DFT results

Calculations on RhAlCa2O6 in P2_1/c, monoclinic with r²SCAN yield a calculated energy gap for the semiconducting spin direction of 2.34 eV.
Calculations on CrNiZnO4 in Imma, orthorhombic with r²SCAN+U yield a calculated energy gap for the semiconducting spin direction of 3.93 eV.
Calculations on AmSF in P4/nmm, tetragonal with r²SCAN yield a calculated energy gap for the semiconducting spin direction of 2.53 eV.
With r²SCAN, we obtain for Mn2Tl2AsS6 in C2/m, monoclinic a calculated energy gap for the semiconducting spin direction of 1.46 eV.
Calculations on CaEu2Cu2O6 in C2/c with r²SCAN yield a calculated energy gap for the semiconducting spin direction of 1.92 eV.
Calculations on Ag6SiF12 in R-3, rhombohedral with r²SCAN yield a calculated energy gap for the semiconducting spin direction of 2.28 eV.
Calculations on Pu2CrCs2Se6 in C2/m, monoclinic with r²SCAN+rVV10 yield a calculated energy gap for the semiconducting spin direction of 2.58 eV.
Calculations on Rb2NaNiCl6 in P-3m1 with r²SCAN+U+rVV10 yield a calculated energy gap for the semiconducting spin direction of 2.82 eV.
With r²SCAN, we obtain for U2AsON in P3m1 a calculated energy gap for the semiconducting spin direction of 1.26 eV.
Calculations on UNiCsSe3 in Cmcm, orthorhombic with r²SCAN+rVV10 yield a calculated energy gap for the semiconducting spin direction of 1.51 eV.
With r²SCAN+U, we obtain for WVO4 in Pbcn, orthorhombic a calculated energy gap for the semiconducting spin direction of 3.83 eV.
Calculations on ZnCr3S6O24 in R3, rhombohedral with r²SCAN+U yield a calculated energy gap for the semiconducting spin direction of 3.78 eV.
With r²SCAN+rVV10, we obtain for OsTh6Cl15 in Im-3m, cubic a calculated energy gap for the semiconducting spin direction of 1.03 eV.
With r²SCAN+U, we obtain for NiAg2O3 in P-3m1, trigonal a calculated energy gap for the semiconducting spin direction of 1.50 eV.
With r²SCAN, we obtain for PuHS in P-6m2, hexagonal a calculated energy gap for the semiconducting spin direction of 2.82 eV.
With r²SCAN+rVV10, we obtain for Nb4AuP2S20 in C2/c, monoclinic a calculated energy gap for the semiconducting spin direction of 1.72 eV.